Cu(111) without adsorbates, one impact of a neutral 5 eV Cl atom, incident along the normal, aimed at a point 0.1 Å from the highest Cu atom, on a line that passes 0.10 Å from Cu at the top and 1.36 Å from Cu 2.1 Å below the top, slab at 0 K | r²SCAN molecular dynamics (remark: one trajectory, not a mean) | greatest depth of the Cl (below the host's highest atom, negative above it): -1.49 Å | closest approach of the projectile to any Cu atom: 1.55 Å
(La, W) co-doped monoclinic Hf0.5Zr0.5O2 (P21/c) with 12.5% La and 6.25% W on the cation sites, stress-free, one quasi-random Hf13Zr13La4W2O64 cell | PBEsol (remark: not checked against measurements; the monoclinic phase is strongly distorted) | shortest edge of the pseudocubic cell: 5.162 Å | middle edge of the pseudocubic cell: 5.205 Å | longest edge of the pseudocubic cell: 5.443 Å
rhombohedral YOF (space group R-3m), interstitial B | r2SCAN | distance from the B atom to its nearest neighbour, O (charge +3): 1.37 Å | distance from the B atom to its nearest neighbour, O (charge +1): 1.43 Å | distance from the B atom to its nearest neighbour, O (charge 0): 1.50 Å | distance from the B atom to its nearest neighbour, O (charge -2): 1.41 Å | distance from the B atom to its nearest neighbour, O (charge -3): 1.48 Å
phosphosilicate glass with one P to eight Si (modelled as Si32P4O74), reaction P=O + H2O → P(OH)-OH of one molecule with one P=O bond, lowest found in a search over such bonds | PBE0-D3(BJ) on r²SCAN+rVV10 geometries (remark: the same calculation in r2SCAN+rVV10 missed its lab check on reaction energies; the glass is a bond-switching model) | reaction energy (from the free gas and the empty glass, negative if favourable): -0.05 eV
gaseous SnH3(tBu), name: (tert-butyl)trihydridotin | ωB97X-D3(BJ) | Hirshfeld charge on the Sn atom: 0.35 e | Hirshfeld charge on each lone H on the central Sn: -0.10 e | Hirshfeld charge on the tert-butyl ligand: -0.06 e
orthorhombic PdSi (space group Pnma, no. 62), nitrogen displaced off-center from the silicon lattice site | RPBE + defect scattering theory (remark: not checked against measurements) | residual resistivity in the dilute limit (averaged over directions): 34.8 μΩ cm per at.%
2×2 In adatom structure of clean InN(0001), reaction H2O(g) → OH* + H* (dissociative adsorption; OH goes to the In rest atom and H to the In adatom) at an adatom and the nearest rest atom (bare In and bare In), 1.30 nm² cell | transition-state theory on rev-vdW-DF2//r²SCAN+rVV10 (remark: r2SCAN+rVV10 missed its lab check on barriers) | log10 of the rate constant of crossing the barrier in s⁻¹ (from the adsorbed state, 400 °C): 7.3 | log10 of the rate constant of crossing the barrier in s⁻¹ (from the adsorbed state, 550 °C): 8.3 | log10 of the rate constant of crossing the barrier in s⁻¹ (from the adsorbed state, 700 °C): 9.0
interstitial O in amorphous In-Ga-Zn oxide (In:Ga:Zn = 10:1:1), at a site where it rests at charge 0 as a peroxide ion, with O bonded to In at 2.12 Å, Ga at 2.15 Å, and O bonded to In at 2.17 Å, In at 2.18 Å | DD-PBE0 (remark: a learned potential made the glass; not checked against measurements, and a related check on crystals missed; a single hole may be bound too weakly; one site in one model; a lower form of another sort isn't counted) | transition level below conduction band (0/-1): 0.58 eV | transition level below conduction band (-1/-2): 1.29 eV | transition level above valence band (0/-1): 2.12 eV | transition level above valence band (-1/-2): 1.41 eV
gaseous H2S, name: hydrogen sulfide | binary-encounter-Bethe (BEB) theory on Hartree-Fock orbitals with an ωB97M-V threshold | peak total electron-impact ionization cross section: 4.49 Å²
bare W(110) against amorphous Si3N4 having 4.3 NH2 and 4.3 NH sites per nm², initial uptake of methoxo(methyl)bis(methylcyclopentadienyl)hafnium after the inhibitor acetic acid (100 Pa; a full layer wherever it stays), precursor at 10 Pa | transition-state theory on r²SCAN+rVV10 (no better than guessing on published processes) (remark: this method missed its lab check on sticking probabilities; first steps on ideal surfaces, not a film's selectivity; one patch of a glass that a learned potential made; the slab has a lower form; this approach missed its lab check on selectivity; uptake on Si3N4 may be too low; uptake on W(110) is rough) | log10 of the uptake rate on W(110) over that on Si3N4 (150 °C): -27.9 | log10 of the uptake rate on W(110) over that on Si3N4 (250 °C): -22.5 | log10 of the uptake rate on W(110) over that on Si3N4 (350 °C): -18.7
a-SiO2 (4.1 OH/nm²), reaction [C4H9O3P]H* + MoOCl4 → [C4H9O3P]MoOCl3* + HCl at a full inhibitor layer of butylphosphonic acid (bound by BuPO3H2 + OH* → PC4H10O3* + H2O; 3.4 per nm²), 1.45 nm² cell | HSE06-D3(BJ)//r²SCAN+rVV10 (remark: not checked against measurements; a chelated product may be lower; one patch of a glass that a learned potential made; the slab has a lower form) | reaction energy (from the separated reactants to the separated products): -0.16 eV
m-ZrO2 (111) slab in vacuum (P21/c, 5 cation layers), with 2 × (O replaced by NH) on each face per 49 Å² cell | r²SCAN+rVV10 (remark: not checked against measurements) | mean bond length of O bound to 3 cations (at the surface): 2.17 Å | mean Bader charge of O bound to 3 cations (at the surface): -1.34 e | mean bond length of O bound to 4 cations (at the surface): 2.22 Å | mean Bader charge of O bound to 4 cations (at the surface): -1.34 e
the first transition state in the aqueous cleavage of the Si-O bond of Si(OSiH3)2(CH3)-OSiH3 (a cluster model of a low-k organosilicate) by HO2⁻ (keeping its O-O bond), 3 further explicit waters, etchant at 1 mol/L, associative path; at this point: Si-O forms | B3LYP-D4/C-PCM | Si-O distance (bond to the leaving group): 1.634 Å | magnitude of the imaginary frequency: 74 cm-1 | Si-O distance (forming bond): 2.607 Å | angle between the forming bond and the bond to the leaving group: 81 degrees
zinc-blende BP (space group F-43m), interstitial Cl | HSE06 (remark: a lower state may be missing; not converged with the cell's size; a charge may not be stable; this method missed its lab check) | transition level above valence band (0/-1): 1.89 eV | transition level below conduction band (0/-1): 0.07 eV
polar orthorhombic (Pca21) Hf0.5Zr0.5O2 with Al on 12.5% of the cation sites, Si on 6.25% of the cation sites and compensating vacancies on 3.12% of the O sites, stress-free, one quasi-random Hf13Zr13Al4Si2O62 cell, single domain, axis 1 the long one and 3 along the polarization as counted from fluorite | HSE06 (remark: not checked against measurements; the polar phase is strongly distorted) | piezoelectric constant e31: -1.95 C/m² | piezoelectric constant e32: -1.13 C/m² | piezoelectric constant e15: -0.45 C/m² | piezoelectric constant e24: 0.57 C/m²
F2 adsorbed on TiN(111) with a full monolayer of O at the next N lattice sites and 1/3 ML H bonded to the O, coverage 1.08 per nm², reacted: split into 2 × F (on Ti), 1 F-F bond opened | r²SCAN+rVV10 (remark: an idealized termination) | shortest bond from adsorbate F to surface Ti: 1.80 Å | shortest hydrogen bond (O-H···F, from the surface's H to the acceptor): 1.82 Å
He + I system (two neutral atoms in free space), lowest electronic state found, spin-unrestricted | scalar-relativistic r²SCAN | net number of unpaired spins (2.4 Å apart): 1 | net number of unpaired spins (2.6 Å apart): 1 | net number of unpaired spins (2.8 Å apart): 1 | net number of unpaired spins (3 Å apart): 1
SnF(H2O)3+ + F- = SnF2(H2O) + 2 H2O (aqueous) | r²SCAN-D4/SMD//B3LYP-D4 with 12 explicit outer waters (remark: the same calculation in ωB97M-V/SMD missed its lab check; the method's mean absolute error on like measurements is 1.9 log units) | log10 of the binding constant at 25 °C: 3.2
Ir(111)-(2×2)-O (θ = 1/4, fcc sites), surface Ir atom (bonded to H and 9 Ir; 1.2 Å below the adsorbate-free surface's top heavy atom) beside reacted CH2 (split into CH (on Ir and O) and H (on Ir)), coverage 0.98 per nm² | r²SCAN on r²SCAN+rVV10 geometries (remark: other products may be lower) | Bader charge of Ir (ground state): 0.00 e | Bader charge of Ir (with the core hole, counting its charge): -0.19 e
bare CoSi2(111), ending in a Si-Co-Si trilayer, C atom (bonded to H and 2 C; one of 5 alike) of intact adsorbed aniline, coverage 0.91 per nm² | RPBE ΔSCF on r²SCAN+rVV10 geometries (remark: not checked against measurements) | core-level C 1s binding-energy shift (relative to C bonded to H and 2 C in gaseous aniline, 1.39 and 1.39 Å from its heavy neighbours, after adding the adsorbate-free surface's work function): -0.47 eV
gas-phase ion-pair formation e⁻ + TeHPh → TePh⁺ + H⁻ + e⁻ | B2GP-PLYP-D3(BJ)//ωB97X-D3(BJ) (remark: not checked against measurements) | thermochemical threshold energy at 0 K: 9.93 eV
bare C54-TiSi2(001), reaction Hf(NMe2)4 → Hf(NMe2)3* + NMe2* (Hf(NMe2)4 = tetrakis(dimethylamido)hafnium) at a full inhibitor layer of bis(dimethylamino)dimethylsilane (bound by SiMe2(NMe2)2 → SiC4H12N* + C2H6N*; 1.3 per nm²), 1.57 nm² cell | rev-vdW-DF2//r²SCAN+rVV10 (remark: not checked against measurements; the inhibitors move aside, over an unknown barrier; the slab has a lower form) | transition-state energy (relative to the separated reactants): 2.57 eV | activation barrier (from the adsorbed state): 3.18 eV | shift of the transition-state energy by the inhibitor (inhibited less uninhibited surface, each at its best site): 5.18 eV
an O vacancy near the interface of SiO2 on the polar faces of GaN, 0.7 Å into the amorphous SiO2 from interface 1, the Ga face, (0001), of GaN against SiO2, total charge 0, reaction: the O vacancy + H2 → 2 H on its cations | r2SCAN (remark: one path at one site in one model; only H's modes are counted; not checked against measurements) | zero-point correction to the forward barrier (with hydrogen): -0.017 eV | zero-point correction to the forward barrier (with deuterium): -0.012 eV | zero-point correction to the reverse barrier (with hydrogen): -0.048 eV | zero-point correction to the reverse barrier (with deuterium): -0.034 eV | zero-point correction to the reaction energy (with hydrogen): 0.031 eV | zero-point correction to the reaction energy (with deuterium): 0.022 eV
α-Al2O3, complex of nitrogen at the oxygen position and nitrogen at the oxygen position (N_O–N_O), in its lowest form at each charge | r2SCAN (remark: not checked against measurements) | lowest principal value of the elastic dipole (positive if it expands the crystal) (charge 0): -2.8 eV | middle principal value of the elastic dipole (positive if it expands the crystal) (charge 0): 10.1 eV | highest principal value of the elastic dipole (positive if it expands the crystal) (charge 0): 12.4 eV